First-principles data

GGA-PBEsol run on Ta2AlLuO8 (P2) finished: CBM effective mass = 2.23 m_e
r²SCAN run on Sn2Pb6Te3SSe4 (Cm) finished: CBM effective mass = 0.16 m_e
GGA-PBEsol run on Sb4SiS8 (F-43m) finished: CBM effective mass = 0.31 m_e
HSE06 run on Ga2Al3N3As2 (C2) finished: CBM effective mass = 0.31 m_e
r2SCAN+D3(BJ) run on AuAgCl4 (C2/c) finished: CBM effective mass = 1.11 m_e
r2SCAN+D3(BJ) run on Re2TiS3Se3 (Cm) (remark: doubtful: the gap is so narrow that the bands may be inverted) finished: CBM effective mass = 0.78 m_e
r2SCAN+D3(BJ) run on GaAlBAs3 (Imm2) (remark: doubtful) finished: CBM effective mass = 0.35 m_e
r2SCAN+D3(BJ)-ATM+SOC run on SnTeS4 (C2/m) finished: CBM effective mass = 0.51 m_e
r2SCAN+D3(BJ) run on Y2Li2IBr7 (Cm) (remark: doubtful) finished: CBM effective mass = 0.98 m_e
r²SCAN run on Mg2CdS2Se (Cmc21) finished: CBM effective mass = 0.24 m_e
TM run on ilmenite-type MgGeO3 (R-3) finished: CBM effective mass = 0.33 m_e
r²SCAN run on V2AgLi3K2O8 (P-4) finished: CBM effective mass = 2.25 m_e
GGA-PBEsol run on SnMgCs2Te4 (I-42m) finished: CBM effective mass = 0.41 m_e
PBEsol+D3(BJ) run on Na4K3CsSe2Te2 (I4mm) finished: CBM effective mass = 0.23 m_e
MS-PBEl run on ZrPtSSe3 (Cm), sheet, 2 layers finished: CBM effective mass = 0.42 m_e
r²SCAN run on PbCs2SbH (P21/m) finished: CBM effective mass = 0.19 m_e